* gaseous Al(iBu)Cl2, name: dichloro(isobutyl)aluminium: r2SCAN-D4//ωB97X-D3(BJ) (remark: this method's mean absolute error is over its lab check's limit) vertical ionization energy 9.75 eV
* bare TiN(100), reaction [CH3O]* + Ru(tmm)(CO)3 → [CH3O]Ru(tmm)(CO)2* + CO (Ru(tmm)(CO)3 = tricarbonyl(trimethylenemethane)ruthenium) at a full inhibitor layer of trimethoxy(propyl)silane (bound by Si(nPr)(OMe)3 → SiC5H13O2* + CH3O*; 1.7 per nm²), 1.78 nm² cell, gas at 10 Pa: transition-state theory on rev-vdW-DF2//r2SCAN+rVV10 (remark: not checked against measurements; from a constrained structure, not a true saddle; its electronic state is in doubt; the constraint may raise the top; the separated products may be too high; with estimated vibrations) log10 of the net rate per site in s⁻¹, ignoring competing reactions (150 °C) -25.4, log10 of the net rate per site in s⁻¹, ignoring competing reactions (250 °C) -20.7, log10 of the net rate per site in s⁻¹, ignoring competing reactions (350 °C) -17.4
* product complex of the vapor-phase ligand redistribution In(CH₃)₃ + Al(C₂H₅)₃ → In(C₂H₅)(CH₃)₂ + Al(C₂H₅)₂(CH₃), singlet: PW6B95-D3(BJ)//ωB97X-D3(BJ) (remark: not checked against measurements) enthalpy at 298 K relative to the separated reactants -69.6 kJ/mol
* scandium trialuminide in Pm-3m, no. 221, Sc substituting for Al at the (111) antiphase boundary, with a shift of 1/2[1-10], relative to its site in the bulk: PBEsol on rescaled r2SCAN geometries (VASP) (remark: not checked against measurements) site energy (1.1 Å from the fault's middle, beside 8 Al and 4 Sc) -0.242 eV, site energy (1.1 Å from the fault's middle, beside 9 Al and 3 Sc) -1.279 eV
* amorphous mixed oxide of indium, gallium and zinc in the atomic proportions 4:1:1, O atom (neighbours Ga at 1.86 Å (which has 4 O), Ga at 1.99 Å (4 O), In at 2.05 Å (4 O); 2.4 Å from the defect) at an O vacancy holding two H (charge 0; as two H on metals; the missing O was bonded to 3 In and 1 Ga; nearest metals In at 2.2 Å, In at 2.2 Å, In at 2.2 Å, Ga at 2.3 Å and In at 3.1 Å): LAK ΔSCF on r2SCAN geometries (remark: not checked against measurements; a learned potential made the glass) core-level O 1s binding-energy shift (relative to its element's mean in the defect-free film) 0.21 eV
* amorphous Si₄₄O₆₆ (SiOₓ, x = 1.5), one H2 molecule, at one cell's bottleneck, in a ring of 6 Si and 6 O atoms, centred 2.23 Å from the nearest atom of the undisturbed glass, closest contact H to O 2.46 Å: transition-state theory on r2SCAN+rVV10 (remark: not checked against measurements; the glass is a bond-switching model; uncertain by an order of magnitude or more; a real film may be far more permeable) log10 of the permeability in mol/(m s Pa) (that cell's, dilute gas, 25 °C) -19.3, log10 of the permeability in mol/(m s Pa) (that cell's, dilute gas, 200 °C) -16.9, log10 of the permeability in mol/(m s Pa) (that cell's, dilute gas, 400 °C) -15.7, log10 of the permeability in mol/(m s Pa) (that cell's, dilute gas, 900 °C) -14.3
* beta-silicon nitride in P6₃/m, no. 176, N vacancy, charge -2, spin 1/2, on the N site with 3 Si at a mean 1.74 Å, about Cs symmetry, nucleus: Si with 4 N at 1.70 to 1.75 Å, 3.23 Å from the atom with the most spin: r2SCAN on HSE06 geometries net spin on the atom (in its Voronoi cell) 0.019 electrons
* reaction Co(Me-amd)* + H* → Co* + HMe-amd* on Co(0001), HMe-amd: N,N'-dimethylacetamidine, Me-amd: N,N'-dimethylacetamidinate: harmonic transition-state theory on rev-vdW-DF2 (remark: this method missed its lab check on barriers; the saddle is only one stage's, and another may be higher; DFT didn't follow the whole path) log10 of the forward rate constant in s⁻¹ (200 °C, per site at unit coverages) -3.0, log10 of the forward rate constant in s⁻¹ (300 °C, per site at unit coverages) -0.1, log10 of the forward rate constant in s⁻¹ (400 °C, per site at unit coverages) 1.9, log10 of the backward rate constant in s⁻¹ (300 °C, per site at unit coverages) 4.9
* gas-phase reaction In(C5Me5) → In + C5Me5: a collision-limit estimate on r2SCAN-D4//PBE0-D3(BJ) (remark: not checked against measurements; spin-orbit coupling is treated only roughly) log10 of an upper bound on the high-pressure rate constant in s⁻¹ (200 °C) -11.0, log10 of an upper bound on the high-pressure rate constant in s⁻¹ (300 °C) -6.0, log10 of an upper bound on the high-pressure rate constant in s⁻¹ (400 °C) -2.5
* amorphous Al₂O₃ with 7.2 OH/nm², dicarbonyl(methylcyclopentadienyl)(nitrosyl)molybdenum adsorbed on a full inhibitor layer of bis(dimethylamino)dimethylsilane (bound by SiMe2(NMe2)2 + H* → SiC4H12N* + C2H7N; 1.8 per nm²), 1.11 nm² cell: rev-vdW-DF2//r2SCAN+rVV10 (remark: not checked against measurements; one patch of a glass that a learned potential made; the slab has a lower form) molecular adsorption energy (negative if bound) -0.54 eV
* Σ13 (31-40) twin boundary in WC-type MoP: DFT (r2SCAN) (remark: not checked against measurements) work of separation 3.68 J/m²
* interstitial O at the asymmetric 53° grain boundary (12 -10 -2 3)/(-4 -6 10 13) in hcp Ru, site ranked 118 of 161 from the most stable by a learned potential, 0.77 solute atoms per nm²: DFT (r2SCAN) shortest O-Ru distance 1.95 Å, Bader charge of the O solute -1.00 e, Voronoi volume of the O solute 9.6 Å³
* wurtzite Ga0.75Sc0.25N with B on 2.08% of the cation sites, stress-free, one quasi-random Ga35Sc12BN48 cell: DFT (PBEsol) (remark: not checked against measurements) static permittivity perpendicular to c (at fixed strain) 11.09, static permittivity along c (at fixed strain) 13.44
* low-density a-InGaZnO₄ model with ρ = 5.24 g·cm⁻³, O atom (neighbours Ga at 1.83 Å (which has 4 O), Ga at 1.85 Å (4 O), Zn at 1.94 Å (4 O)), defect-free, quenched sample 6: LAK ΔSCF on r2SCAN geometries (remark: not checked against measurements; a learned potential made the glass) core-level O 1s binding-energy shift (relative to its element's mean in the defect-free film) 0.21 eV
* PCl3 adsorbed on bare CoSi2(111), ending in a Si-Co-Si trilayer, coverage 0.91 per nm², intact: rev-vdW-DF2 (remark: not checked against measurements; at best metastable, as a reacted form is lower in r2SCAN+rVV10) adsorption energy (negative if bound) -1.41 eV
* zinc-blende GeSi in F-43m, interstitial Ta: hybrid DFT (HSE06) (remark: a lower state may be missing; this method missed its lab check on levels) zero phonon line (electron capture at charge +1) 0.58 eV, relaxation energy (electron capture at charge +1) 0.13 eV, mean phonon energy (electron capture at charge +1) 26 meV, lower bound on the Huang Rhys factor (electron capture at charge +1) 5.1, classical barrier to nonradiative capture (electron capture at charge +1) 0.37 eV, emission peak if radiative (electron capture at charge +1) 0.45 eV
* ZnCl₂(100) (δ polymorph), reaction Zn* + Cl* + H(Me2amd)(g) → Zn(Me2amd)* + HCl(g) (Me2amd = N,N'-dimethylacetamidinate) at a top Zn atom (originally bonded to 4 Cl), 1.82 nm² cell: ωB97M-V//r2SCAN+rVV10 (remark: not checked against measurements) reaction energy of the ligand's uptake 0.25 eV
* CH₃F adsorbed on the W(110) surface: detailed balance with unit sticking on rev-vdW-DF2 (remark: this method missed its lab check on binding energies) log10 of the desorption rate constant in s⁻¹ (200 °C) 11.9, log10 of the desorption rate constant in s⁻¹ (300 °C) 12.3, log10 of the desorption rate constant in s⁻¹ (400 °C) 12.5
* *CH₃OH → *CH₂OH + *H on t-MoSi₂(112) (tetragonal phase, Si-terminated): rev-vdW-DF2 (remark: this method missed its lab check) activation barrier from the adsorbed reactant 1.70 eV, energy of the transition state relative to the gas-phase reactant 1.00 eV
* barium silver germanide BaAg₂Ge₂ in I4/mmm, no. 139, r2SCAN structure: HSE06 + Boltzmann transport with a constant mean free path (remark: not checked against measurements) transverse orbital magnetoresistance Δρ/ρ (averaged over three axes, with field times mean free path at 100 T nm) 0.65 %, transverse orbital magnetoresistance Δρ/ρ (averaged over three axes, with field times mean free path at 1000 T nm) 25 %, longitudinal orbital magnetoresistance Δρ/ρ (averaged over three axes, with field times mean free path at 100 T nm) 0.28 %, longitudinal orbital magnetoresistance Δρ/ρ (averaged over three axes, with field times mean free path at 1000 T nm) 10 %
* amorphous indium gallium oxide with an atomic In:Ga ratio of 3:1, O atom (bonded to 4 In at 2.09 to 2.33 Å), defect-free, quenched sample 2: DFT (r2SCAN) (remark: such values missed their lab check; a learned potential made the glass) quadrupole coupling C_Q of ¹⁷O 3.52 MHz, field-gradient asymmetry η 0.14
* gallium antimonide in F-43m, no. 216, Sb-site Se at the (111) ISF, charge +1: DFT (r2SCAN) (remark: not checked against measurements) segregation energy (on the site nearest the fault plane, negative if bound, from the side of the polar fault on which the guest's energy is lower) -0.009 eV
* gas-phase reaction NH3 + cyclo[OSiH2OSiH2] → NH2SiH2OSiH2OH, second reactant: a molecular model of a siloxane ring of two Si; surface modeled: silica: PW6B95-D3(BJ)//ωB97X-D3(BJ) (remark: not checked against measurements) activation enthalpy at 298 K (from separated reactants, singlet path) 39.4 kJ/mol
* heavily In-doped 4H-SiC (P6_3mc) with 2.78% substitution on the C sublattice (1.3×10²¹ cm⁻³), periodic array of neutral dopants, site beside 4 Si (hexagonal), at the undoped r2SCAN lattice, site symmetry 3m, no spin-orbit coupling: DFT (r2SCAN) (remark: not checked against measurements; another form is close in energy, and other methods may prefer it) band velocity relative to the undoped band's (corrected for the array's band folding, valence band, at the level that one hole per dopant would reach) 0.91, spectral weight kept by the unfolded band (valence band, at the level that one hole per dopant would reach) 76 %, share of the band on In (valence band, at the level that one hole per dopant would reach) 0.4 %, share of the band on the replaced atom before doping (valence band, at the level that one hole per dopant would reach) 2.1 %
* tetragonal HfO₂:Si (P42/nmc, Si at 6.25% of cations), clamped to the polar phase's (001) plane at +3% biaxial strain, in its own lowest orientation, one quasi-random Hf30Si2O64 cell: r2SCAN+rVV10 (remark: the tetragonal cell is distorted, and is tetragonal only on average) effective coordination number of Si 4.0, mean bond length of Si 1.678 Å, effective coordination number of Hf 6.1, mean bond length of Hf 2.119 Å, effective coordination number of O 2.9, mean bond length of O 2.065 Å
* splitting of chemisorbed RuO₃(OH) into adsorbed RuO₄ and a hydrogen adatom on Al-terminated RuAl(100): RPBE//rev-vdW-DF2 activation barrier from the adsorbed reactant 1.74 eV
* bare Ge(100) slab with p(2×2) dimer buckling, C atom (in CH3; bonded to 3 H, and to Ge of the surface) of reacted GaMe3 (split into C2H6Ga (on Ge) and CH3 (on Ge)), coverage 0.78 per nm²: PBEsol ΔSCF on r2SCAN+rVV10 geometries (remark: not checked against measurements; other products may be lower) core-level C 1s binding-energy shift (relative to C bonded to 3 H and Ga in gaseous GaMe3) -1.08 eV
* gas-phase dissociation SiCl2(PMe3) → SiCl2 + PMe3: PBE0-D3(BJ)//ωB97X-D3(BJ) (remark: not checked against measurements) bond dissociation energy at 0 K 1.29 eV
* otherwise H-covered Si(110), band of the Ge-Si stretch of SiH bonded to two Cl and Ge (mixed with the skeletal bend at SiH bonded to two Cl and Ge; one mode per cell) at the reacting site after the step SiH2Cl2(g) → SiHCl2* + H* (at two bonded surface atoms (bare Ge and bare Ge)), 1.3 nm² cell: DFT (PBEsol) (remark: not checked against measurements; the product may have lower forms; rough, from few k-points) infrared intensity (per cell, summed over both in-plane directions) 1.5 km/mol
* Mo(110), with half a layer of O in threefold hollows (2×1), C atom (bonded to 3 H and Si; one of 3 alike) of intact adsorbed SiMe3Cl, coverage 0.89 per nm²: PBEsol ΔSCF on r2SCAN+rVV10 geometries (remark: not checked against measurements; at best metastable, as a reacted form is lower; the hole is probably overscreened in this small cell) core-level C 1s binding-energy shift (relative to C bonded to 3 H and Si in gaseous SiMe3Cl, after adding the adsorbate-free surface's work function) -0.68 eV
* an isolated pair of neutral Ga and Ba atoms, lowest electronic state found, relative to the separate atoms: scalar-relativistic LDA (remark: not checked against measurements) interaction energy (0.3 Å apart) 10143.0 eV, interaction energy (0.35 Å apart) 6857.2 eV, interaction energy (0.4 Å apart) 4779.9 eV, interaction energy (0.45 Å apart) 3353.2 eV, interaction energy (0.5 Å apart) 2418.8 eV, interaction energy (0.6 Å apart) 1355.8 eV
* clean Cu(111) surface, reaction Hf(OtBu)4 → C16H35HfO4* + H* (by C-H scission; Hf(OtBu)4 = tetrakis(tert-butoxo)hafnium) at a full inhibitor layer of butylphosphonic acid (bound by BuPO3H2 → PC4H10O3* + ½ H2; 5.4 per nm²), less one molecule per cell,, 1.48 nm² cell, gas at 10 Pa: transition-state theory on rev-vdW-DF2//r2SCAN+rVV10 (remark: not checked against measurements; a surface atom is drawn up, over an unknown barrier; from a constrained structure, not a true saddle; the inhibitors move aside, over an unknown barrier; the reference layer relaxed to a lower form; with estimated vibrations) log10 of the rate constant of the reaction from the adsorbed state in s⁻¹ (250 °C) -20.5